ScPdGa5 (P4/mmm, No. 123) was studied in r²SCAN, where its gallium 4p occupation number per atom equals 2.0 and its gallium 4p band centre (filled states only, Fermi level at zero) equals -4.02 eV.

Ce3CuSiS7 (P6_3, No. 173) was studied in r²SCAN, where its electron effective mass for density of states calculations equals 5.0 m₀, its effective density of states at the conduction band edge at 300 K equals 2.8e+20 per cm³, its gap to the next-higher conduction band in the same spin channel equals 0.00 eV, its E_CBM(opposite spin) − E_CBM equals 0.26 eV, its density-of-states mass md* for holes equals 25 m₀ and its hole effective density of states (Nv) at 300 K equals 3.2e+21 per cm³.

PbCuP2O7 (P2_1/c, No. 14) was studied in r²SCAN shifted to the HSE06 gap, where its index of refraction at 34° to the a-axis for a wavelength of 589 nm equals 1.77, its index of refraction for b-polarized light (589 nm) equals 1.81 and its refractive index at 589 nm at 11° to the c axis equals 1.83.

Na5CoO4 (Pbca, No. 61) was studied in HSE06, where its computed direct band gap equals 3.09 eV.

alpha-AlAsO4 was studied in r²SCAN, where its aluminum 3p occupation number per atom equals 0.7, its occupied Al 3p band center relative to the valence band maximum equals -3.34 eV, its arsenic 4s occupation number per atom equals 0.5, its occupied As 4s band center relative to the valence band maximum equals -8.45 eV, its arsenic 4p occupation number per atom equals 1.2 and its occupied As 4p band center relative to the valence band maximum equals -4.59 eV.

Within r²SCAN+rVV10, La3PI3 (I4_132, No. 214) is found to have a K0 of 39 GPa.

Within r²SCAN+rVV10, Ba2AuZn (R3m, No. 160) is found to have an average Bader volume per Ba atom of 47.7 Å^3, an average Bader volume per Au atom of 35.0 Å^3 and an average Bader volume per Zn atom of 24.9 Å^3.

Within r²SCAN, Sc2Se (Pnma) is found to have a Sc-3d N(EF) per eV per Sc atom of 0.95 and a Se-4p N(EF) per eV per Se atom of 0.041.

Nb3Fe8Ir (P3m1) was studied in r²SCAN, where its average Bader volume per Nb atom equals 14.3 Å^3, its average Bader volume per Fe atom equals 12.2 Å^3 and its average Bader volume per Ir atom equals 20.0 Å^3.

Within r²SCAN+rVV10, C12H16CoN2O8 (Imm2, No. 44) is found to have a band gap pressure coefficient of -81.1 meV/GPa, a computed change in band gap per unit volumetric strain of 2.58 eV, a computed hydrostatic deformation potential of the lowest direct gap (dE/d ln V) of 2.54 eV, a d ln M/d ln V of -0.17 and a bulk modulus of 31.8 GPa.

CaAs2P (P-1, No. 2) was studied in r²SCAN, where its 400–700 nm absorption cross section per volume of a sphere in water in the small-particle limit equals 6.4 μm²/μm³ and its 700–1350 nm absorption cross section per volume of a sphere in water in the small-particle limit equals 1.3 μm²/μm³.

Within r²SCAN, Sr2MgIrO6 (I4/m, No. 87) is found to have an iridium 5d occupation number per atom of 6.0, an occupied Ir 5d band center relative to the valence band maximum of -5.37 eV, an oxygen 2p occupation number per atom of 5.1 and an occupied O 2p band center relative to the valence band maximum of -2.96 eV.

GaI2 (C2/m, No. 12) was studied in r²SCAN+rVV10, where its distance to the convex hull equals 0.0 meV per atom, its cohesive energy per atom equals 2.48 eV per atom, its density equals 4.40 g cm⁻³ and its E_form (SOC) equals -0.486 eV per atom.

AgBeCl3 (P2_1/c, No. 14) was studied in r²SCAN+rVV10, where its atomic volume equals 22 Å³/atom.

Within r²SCAN, EuPdH3 (Pm-3m, No. 221) is found to have an ε″ (interband, 0.5 eV) of 53, an ε″ (interband, 0.75 eV) of 25, an ε″ (interband, 1 eV) of 6.2, an ε″ (interband, 1.25 eV) of 1.2, an ε″ (interband, 1.5 eV) of 1.5 and an ε″ (interband, 2 eV) of 3.4.

Within r²SCAN+rVV10, RbTlPaBr6 (P-31c, No. 163) is found to have a principal component of the electric field gradient at the rubidium site of 1.91 ×10²¹ V/m², an asymmetry parameter η of the Rb EFG tensor of 0.00, an absolute value of the nuclear quadrupole coupling constant of rubidium of 6.17 MHz, a highest NQR transition frequency for Rb of 3.08 MHz, a principal component of the electric field gradient at the thallium site of 6.26 ×10²¹ V/m² and an asymmetry parameter η of the Tl EFG tensor of 0.00.

Within r²SCAN, Mg4Pd2GaAl (P-6m2) is found to have a Pd–Al nearest-neighbor distance of 2.53 Å, a Pd–Ga nearest-neighbor distance of 2.53 Å and a Mg–Pd nearest-neighbor distance of 2.88 Å.

Within r²SCAN, Ca2MnPt3 (R-3m, No. 166) is found to have a K0 of 117 GPa.

Within r²SCAN, TiTa2W3 (P4/mmm, No. 123) (remark: metallic, and in good metals electrons carry most of the heat) is found to have an electronic part of the thermal conductivity at 300 K derived from the electrical resistivity via the W–F law of 53 W/(m·K), a B/G of 3.67, a compressional wave velocity of 4.46 km s⁻¹, a sound velocity vT (shear mode) of 1.99 km s⁻¹, a Debye velocity of 2.25 km s⁻¹, a Debye temperature TD of 263 K and a κ_min of 0.72 W/(m·K).

Within r²SCAN, TaFeB2 (Pnma, No. 62) is found to have a Bader partial charge averaged over Ta sites of 1.58 e, a Bader partial charge averaged over Fe sites of 0.16 e and a Bader partial charge averaged over B sites of -0.87 e.

Within r²SCAN+rVV10, NiMn2Te6 (P-31m) is found to have a ρλ along the worst axis of 24.8 ×10⁻¹⁶ Ω m² and a current spin polarization of 54 %.

Within r²SCAN+rVV10, KBaI3 (Cmcm, No. 63) is found to have a CBM effective mass of 0.76 m₀.

BiPt2Se3 (P-3m1, No. 164) was studied in r²SCAN+rVV10, where its hyperbolic bandwidth equals 0.00 eV and its average interband ε₂ between 800 and 2500 nm equals 35.

PdPtAu4 (Amm2, No. 38) was studied in r²SCAN, where its Bader partial charge averaged over Pd sites equals 0.08 e, its Bader partial charge averaged over Pt sites equals -0.09 e and its Bader partial charge averaged over Au sites equals 0.00 e.